Computed values

crystal & space group & system & functional & remark & result & expt. \\
\hline
β-trisilicon tetranitride & - & at 9 GPa & optB88-vdW & - & average electron effective mass 0.50 m₀ & Si3N4 (amorphous): electron mass = 0.5 m_e (film, approximate value) \\
aluminium tantalate & P-4m2, #115 & - & DFT-HSE06 & - & computed lowest direct bandgap 4.492 eV & - \\
Hf4Se3S5 & P3m1, #156 & - & r²SCAN+rVV10+SOC & doubtful: it includes the strain energy of another functional's geometry & energy relative to the Cm ordering with 58% unlike pairs -0.921 meV/atom & - \\
SnSi3 & P3m1, #156 & - & GFN1-xTB (tight binding) & - & atomic volume 24.4 Å³/atom & - \\
ZrTa2C2Si & P-3m1 & - & DFT-PBEsol & - & computed band gap Eg 0.00 eV & - \\
ZrNbNO3 & P21 & - & GW (G₀W₀@PBEsol) & - & computed band gap Eg 3.63 eV & - \\
W4Se7Te & P3m1, #156 & (0001) plane strained biaxially by +3% & GFN1-xTB (tight binding) & - & atomic volume 19.8 Å³/atom & - \\
GeBiSbSe4 & R3m, #160 & (0001) plane strained biaxially by +0.75% & DFT (LDA) & - & lattice parameter a 3.864 Å; cell length c 38.50 Å; mass per unit volume 7.196 g/cm3; nearest-neighbor distance averaged over all atoms 2.756 Å; minimum first-shell distance around Se 2.655 Å; distance from selenium to the furthest atom in its first coordination sphere 2.999 Å & - \\
TaW & P2/m, #10 & +1% [100] uniaxial strain & DFT-r2SCAN & - & average DOS within approximately ±0.2 eV of the Fermi level 0.732 states/eV per atom; strain-induced change in total energy 0.954 meV/atom; stress along the uniaxial loading direction (positive for tension) 1.756 GPa & - \\
Hg4Zn4S7Se & P3m1, #156 & -4.5% [0001] uniaxial strain & DFT-PBE & - & atomic volume 23.4 Å³/atom & - \\
GeSi3C3Sn & P3m1, #156 & at 6 GPa & DFT-PBEsol & - & atomic volume 13.5 Å³/atom & - \\
YIn2BN4 & I4/mmm & - & PET-OMAD-S (machine-learned potential) & - & formation enthalpy -0.10 eV atom⁻¹ & - \\